Computed values

Fe2Ni6Cu (No. 12); r2SCAN; ρλ along the worst axis: 10.8 ×10⁻¹⁶ Ω m²; transport spin polarization: 79 %
TiCuSi (No. 189); r2SCAN; ρλ along the worst axis: 72.6 ×10⁻¹⁶ Ω m²
Cu2PdTe6 (No. 162); r²SCAN+rVV10 (remark: metallic, and in good metals electrons carry most of the heat); K/μ: 2.80; compressional wave velocity: 3.70 km/s; speed of sound (transverse waves): 1.82 km/s; average acoustic velocity: 2.04 km/s; Debye temperature: 212 K; minimum lattice thermal conductivity: 0.50 W/(m·K)
RbHBrCl (No. 8); r²SCAN+rVV10; H–Cl nearest-neighbor distance: 1.40 Å; H–Br nearest-neighbor distance: 1.94 Å; Rb–Cl nearest-neighbor distance: 3.31 Å